Calculated properties

Calculations on interstitial Ni in monoclinic HfO2 (P21/c) (charge -1, spin 1/2, about C1 symmetry, nucleus: O with 1 Ni at 1.99 Å and 3 Hf at 2.12 to 2.16 Å, 1.99 Å from the atom with the most spin) with DD-PBE0 on HSE06 geometries (remark: this charge is never the stable one) yield a ¹⁷O A$_{iso}$ of -2.90 MHz, a ¹⁷O dipolar hyperfine coupling T (A∥ = a$_{iso}$ + 2T) of -1.59 MHz, a C$_Q$(¹⁷O) of -1.87 MHz and a site spin magnetisation (Voronoi-cell integration) of 0.005 electrons.

With r2SCAN on HSE06 geometries, we obtain for O$_\text{i}$–Ge$_\text{Si}$ in α-quartz silicon dioxide (charge +2, spin 1, about C1 symmetry, nucleus: O with 2 Si at 1.62 Å, 2.93 Å from the atom with the most spin) (remark: in a test radical the isotropic part was over 25% off the all-electron value) a ¹⁷O A$_{iso}$ of -2.19 MHz and a ¹⁷O dipolar hyperfine coupling T (A∥ = a$_{iso}$ + 2T) of -1.10 MHz.